DFT results

Crystal	Space group	Case	Functional	Remark	Mean distance from H to 2 Ge neighbours (for the defect's H) [Å]	Net spin moment [μB]
rutile GeO2	P42/mnm	vacancy of O next to interstitial H, charge +1, C2v symmetry	DFT (r2SCAN)	the H fills the vacancy	1.846	0